First-principles data

Compound & Symmetry & Method & Mean Ga–neighbor distance (5 nearest neighbors) [Å] \\
\hline
IrGa2 & C2/m & r2SCAN meta-GGA & 2.598 \\